Simulation summary

rev-vdW-DF2 gives SiHN(C(CH3)(NCH3))(CH3) adsorbed on Si-terminated CoSi2(111) a Si-H bond length within the adsorbate of 1.50 Å. rev-vdW-DF2 gives SiHN(CH3)2 adsorbed on Si/Ti-terminated C54-TiSi2(131) (axes a < b < c) a Si-H bond length within the adsorbate of 1.64 Å.